Computed values

crystal	system	functional	mean net Bader charge of Ca [e]	mean net Bader charge of Hf [e]	mean net Bader charge of O [e]
Pca21-phase HfO$_{2}$ with calcium on 3.12% of its cation sites, 1.56% of its O sites vacant to compensate and a further 3.12% vacant without compensation	fully relaxed, single Hf$_{31}$CaO$_{61}$ SQS	r2SCAN+rVV10	1.57	2.65	-1.37